According to rev-vdW-DF2, Ti₃Pt₃GeSi₂ (space group #44) has a V/N of 17.3 Å³ per atom.
According to optPBE-vdW, SrMgCu2 (space group R3m) has a V/N of 23.9 Å³ per atom.